Formula & Symmetry & System & Method & Remark & Relaxation volume in charge state +4 with the Fermi level at the valence band maximum [Å3] & V_rel (q = +4, E_F = CBM) [Å3] & Change in formation energy per unit tensile biaxial strain in the (001) plane for charge state +4 with the Fermi level at the valence band maximum [meV/%] & ∂E_form/∂ε for [100] uniaxial loading with free lateral relaxation, tensile strain positive, charge +4, Fermi energy at the VBM [meV/%] \\
\hline
ordered Hf0.5Zr0.5O2 & Pc & vacancy–vacancy defect pair (V_O–V_O), alloy with ordered site occupancies, energetically preferred defect structure taken separately for each charge & DD-r2SCAN & the pair may not be bound; not checked against measurements & -0.6 & 8.1 & 55 & 29 \\